Computed values

With rev-vdW-DF2//r²SCAN+rVV10, we obtain for the etch step (*O)3SiF + CF4(g) → (*O)2SiF2 + *OCF3 (CF4 breaking the Si-O back bond) on a-SiO2 with 4.1 F atoms/nm² (fourfold-coordinated Si, initially 1.56 Å from F and 1.61/1.62/1.64 Å from its O neighbors, 1.64 Å bond dissociates, 1.45 nm² simulation cell) (remark: r2SCAN+rVV10 missed its lab check on barriers; one patch of a glass that a learned potential made; one site of one small amorphous model; the surface is metastable, as it has a lower form) a forward barrier from the adsorbed state of 3.15 eV, an ETS (relative to separated reactants) of 2.90 eV, a backward barrier of 4.23 eV and an effective activation energy Ea,eff (greatest rise from any state to any later state) of 3.15 eV.